compound & space group & system & method & remark & result \\
\hline
Sc$_2$Ti$_3$N$_4$ & P$\bar{3}$m1 & -1% (0001) biaxial strain & DFT-r2SCAN & - & lattice parameter a 3.040 angstrom; c lattice constant 12.49 angstrom; theoretical density 4.809 g/cc; avg. NN distance r$_{NN}$ 2.130 angstrom; minimum first-shell distance around Ti 2.095 angstrom; longest Ti–neighbour distance in the first coordination sphere 2.120 angstrom \\
MnIr$_2$Ga & Fm$\bar{3}$m & - & DFT-PBEsol & - & volume per atom 13.6 Å3/atom \\
AuCl$_3$ (gold(III) chloride) & P2$_1$/c & +1% (001) biaxial strain & rev-vdW-DF2 & - & strain-induced change in total energy 0.053 meV atom⁻¹; average in-plane normal stress (+ tensile, − compressive) 0.140 GPa \\
K$_2$MnGeF$_6$ & R$\bar{3}$ & -1% (0001) biaxial strain & PET-OMat-S (machine-learned potential) & - & volume per atom 16.1 Å3/atom \\
PdSBr & C2/m & +1.5% biaxial strain in the (001) plane & HSE12 & - & calculated band gap 1.70 eV \\
Cs2InCrCl6 & Fm-3m & - & r²SCAN50 & not the ground state & maximum spin magnetic moment on a single atom 3.045 μ_B \\
Cr$_2$Pt$_2$AgAu$_3$ & Fmmm & - & DFT-PBEsol & - & density of electronic states g(E) within roughly 0.2 eV on either side of the Fermi level 0.663 states/eV per atom; near-E$_F$ spin polarization 80.99 %; isotropic shear modulus μ (Hill approximation) 56.47 GPa; Hill-averaged Young's modulus 153.6 GPa; maximum spin magnetic moment on a single atom 3.547 μ_B; Voigt-Reuss-Hill Poisson ratio ν$_{VRH}$ 0.360 \\
HgSnAs$_2$ & Cm & - & DFT-r2SCAN & - & volume per atom 28.9 Å3/atom \\